Calculated properties

Formula	Symmetry	Case	Theory	Computed band-gap energy [eV]	experiment
Ru7Co	P4/mmm	+1.6% uniaxial strain along [001]	r2SCAN	0.00	-
tetragonal ZrO2	-	-	PBE0@PBE	6.81	band gap 5.8 eV (tetragonal)